First-principles data

With MACE-MPA-0 (machine-learned potential), we obtain for ScY2AlO6 [R3] a modulus of rigidity (Hill average) of 72.31 GPa, a Hill Young's modulus EH of 189.0 GPa, an elastic modulus C11 of 285.2 GPa, an elastic modulus C12 of 137.2 GPa, an elastic modulus C13 of 98.74 GPa and an elastic modulus C33 of 242.3 GPa.

Calculations on the zinc gallium aluminum oxide ZnGaAlO4 [Imma] ((001) plane strained biaxially by -1.2%) with DFT-PBEsol yield a unit-cell edge length a of 5.705 Å, a cell length b of 5.779 Å, a cell length c of 8.355 Å, a density of 5.451 g/cm3, an average nearest-neighbor distance ⟨dNN⟩ of 1.933 Å and a smallest first-neighbour distance of gallium of 1.969 Å.

With GW (G0W0@PBE), we obtain for BN [F-43m] a calculated Eg of 6.03 eV. When it is measured, the band gap is 6.4 eV (zincblende, 300 K).

With DFT-PBEsol, we obtain for CHf2N3W2 [P-6m2] a volume per atom of 10.9 Å³/atom.

Calculations on BGaNP [P-6m2] (ε = +2.4% along [11-20], all other strain components zero) with PBE+D3(BJ) yield a strain energy of 10.67 meV per atom and a longitudinal stress in uniaxial tension (+) or compression (−) of 9.491 GPa.

Calculations on antiperovskite AlCGd3 (+1% biaxial strain in (001), no Poisson relaxation) with CHGNet 0.3.0 (machine-learned potential) yield a strain energy of 2.608 meV per atom and a mean in-plane normal stress in the tension-positive convention of 1.675 GPa.

Calculations on MgLiSn [F-43m] (+2% uniaxial strain along [111]) with PET-OMAD-S (machine-learned potential) yield a strain energy of 0.754 meV per atom and a longitudinal stress in uniaxial tension (+) or compression (−) of 0.571 GPa.

Calculations on the barium strontium hafnium oxide BaSrHf2O6 [Imm2] (external pressure of 5 GPa) with DFT-PBEsol yield a direction-averaged optical dielectric constant of 4.639 and a directionally averaged long-wavelength refractive index of 2.154.

Calculations on the tin silicide SnSi2 [C2/m] with DFT-PBE yield a unit-cell edge length a of 13.63 Å, a cell length b of 4.137 Å, a cell length c of 5.874 Å, a density of 3.873 g/cm3, an average nearest-neighbor distance ⟨dNN⟩ of 2.443 Å and an interaxial angle β in the conventional cell of 115.1 deg.

Calculations on the yttrium bismuth indium oxide YBiIn2O6 [P-3m1] with SevenNet-l3i5 (machine-learned potential) yield a ΔHf of -1.95 eV/atom.

Calculations on AgIO4 [I-42m] ((001) plane strained biaxially by -1%) with PBE+D3(BJ) yield a strain energy of 0.833 meV per atom and a mean in-plane normal stress in the tension-positive convention of -0.724 GPa.

Calculations on the barium palladium antimonide BaPd2Sb2 [P4/mmm] with rev-vdW-DF2 yield a volume per atom of 26.5 Å³/atom.